At the DFT (r2SCAN) level, Sc₂Cu₉Ga (space group #123) (constrained to the Sc₂Co₉Ga lattice) shows a density of states within about 0.4 eV of the Fermi energy of 0.508 states/eV per atom.

According to hybrid DFT (HSE06), Ti₂NbCo₆Ni₃ (space group #160) has a volume per atom of 11.3 Å3/atom.

At the HSE06+D3 level, C₂N₂Te (space group #64) shows a calculated band gap of 4.25 eV.

According to DFT-PBEsol, CaZnTeSO₈ (space group #156) (remark: doubtful) has a hole effective mass (harmonic mean over directions) of 4.495 m_0.

According to DFT (LDA), ScIn3N4 (space group P-43m) has a bulk modulus B of 149 GPa.

At the DFT (r2SCAN) level, Zr₃NbMg₂C₂ (space group #156) (ordered P3m1 structure with 17% unlike-atom pairs) shows a cell parameter a of 3.292 Å, a unit cell dimension c of 15.61 Å, a calculated density of 4.979 g/cc and a ⟨dNN⟩ of 2.498 Å.

According to HSE12s, AgC₂N₃ (space group #62) has a calculated minimum direct band gap of 5.270 eV.

At the DFT-PBEsol level, Co3AgCu4 (space group P2/m) shows a volume per atom of 11.7 Å3/atom.

At the DFT-PBEsol level, ZnHg₄S₅ (space group #156) shows a calculated band gap of 0.00 eV.

According to PET-OMat-S (machine-learned potential), Sc5AlGaN7 (space group R3m) has a heat of formation of -1.55 eV atom⁻¹.

According to DFT (r2SCAN), Cs₃MnO₄ (space group #121) has a volume per atom of 24.0 Å3/atom.

At the AM05 level, V3Nb5 (space group P4/mmm) (on the lattice of V3Mo5) shows a density of states within about 0.2 eV of the Fermi energy of 1.472 states/eV per atom.

At the vdW-DF3-opt1 level, Zr₂Pt₆B (space group #225) shows a lowest q = 0 optical phonon frequency ν_opt (minus sign if imaginary) of 44.03 cm⁻¹.

According to DD-RSH-CAM, TiPtPb (space group F-43m) has a calculated band gap of 0.86 eV.

According to HISS, RhPt₅Al₄ (space group #123) has a calculated band gap of 0.00 eV.

At the HSE06+D3(BJ) level, C₆H₁₀Cl₄N₄Pt (space group #2) (remark: doubtful: it includes the strain energy of another functional's geometry) shows a heat of formation of -0.25 eV atom⁻¹.